## TiNbVSn (F-43m), Nb_V⁰ defect, 32 atoms per supercell
r2SCAN results
remark: doubtful
average outward displacement of the defect's nearest neighbors: 0.037 Å
maximum host-atom displacement Δr_max: 0.041 Å